Computed values

crystal  symmetry  case  functional  computed Eg (direct) [eV]
ScAlN2  P4mm  -  hybrid DFT (HSE06)  1.321
hafnium zirconium oxide HfZrO₄  Pmn2₁, no. 31  uniaxial [100] strain of +1.5%  DD-r2SCANH  5.350
scandium gallium aluminum nitride ScGa₂Al₂N₅  R3m, no. 160  -  GW (G0W0@HSE06)  4.214
NaO₄Cl  I4̄2m, no. 121  -  DFT (PBEsol)  6.401